{"formula": "RuTe2Ti6", "sg": "P-62m", "xc": "r2SCAN", "heat of formation [eV per atom]": -0.49}
{"formula": "Bi4Se3", "sg": "R-3m", "xc": "PBEsol", "Voigt–Reuss–Hill shear modulus [GPa]": 20.88, "Hill-averaged Young's modulus [GPa]": 53.82, "C11 [GPa]": 79.87, "C12 [GPa]": 31.50, "C13 [GPa]": 31.02, "C33 [GPa]": 47.88}
{"formula": "As2BiO8Sc", "sg": "Pnc2", "xc": "LDA", "orientationally averaged effective hole mass (harmonic average) [m0]": 0.893}
{"formula": "C2CsO2", "sg": "C2/m", "case": "uniaxial strain ε = -1.2% along [010]", "xc": "r2SCAN", "computed bandgap energy [eV]": 3.05}
{"formula": "As4Ca3In2", "sg": "C2/m", "xc": "PBEsol", "me* [m0]": 0.29}
{"formula": "beta-tungsten trioxide", "sg": "Pbcn", "case": "under an applied pressure of 3 GPa", "xc": "r²SCAN+rVV10+SOC", "computed bandgap energy [eV]": 1.91, "measured": "WO3 (P21/c) at ambient pressure: band gap 2.6 eV (bulk)"}
{"formula": "CaCu2C2", "sg": "Fddd", "xc": "PBEsol+DMFT", "max. long-lived d moment (PM state) [μ_B]": 0.012, "maximum equal-time d-shell moment [μ_B]": 0.617, "m*/m_band": 1.014}
{"formula": "tetragonal silicon disulfide", "case": "uniaxial strain ε = +1% along [100]", "xc": "r2SCAN", "strain energy [meV/atom]": 0.203, "σ_uniaxial (tensile > 0) [GPa]": 0.369}
{"formula": "AlBP2", "sg": "P-4m2", "xc": "r2SCAN", "minimum optical phonon frequency ω_min at the Γ point (imaginary modes negative) [cm^-1]": 203.6}
{"formula": "AlCo2Sc", "sg": "Fm-3m", "xc": "HSE03", "remark": "doubtful: the run may have ended in a false, metastable or unconverged electronic or spin state", "volume per atom [A^3/atom]": 12.9}
{"formula": "Al2Ga2S7Sr2Te", "sg": "Cm", "case": "uniaxial strain ε = +2.4% along [100]", "xc": "PBEsol", "volume per atom [A^3/atom]": 24.2}
{"formula": "CoMo4Si", "sg": "I422", "xc": "PBEsol", "bulk modulus B0 [GPa]": 273}
{"formula": "Rb2PdSSe", "sg": "Imm2", "xc": "PET-OMat-S (machine-learned potential)", "volume per atom [A^3/atom]": 28.9}
{"formula": "Al2O3", "sg": "Cmc21", "case": "+3% biaxial strain in the (001) plane", "xc": "rigid-ion Morse (force field)", "strain energy [meV/atom]": 10.71, "half-trace of the in-plane stress tensor (compression negative) [GPa]": 4.990}
{"formula": "AsCd2I", "sg": "I-42d", "case": "under an applied pressure of 2 GPa", "xc": "GLLB-SC", "computed bandgap energy [eV]": 1.51}
{"formula": "Cd2Zn3SSe4", "sg": "R3m", "case": "-1.5% biaxial strain in the (11-20) plane", "xc": "r2SCAN", "computed bandgap energy [eV]": 1.35}